MgCdS2 (I4_1/amd), T/K = 300
functional: r2SCAN
frequency at which the normalised accumulated lattice thermal conductivity reaches 50%: 32 cm-1
frequency at which the normalised accumulated lattice thermal conductivity reaches 90%: 167 cm-1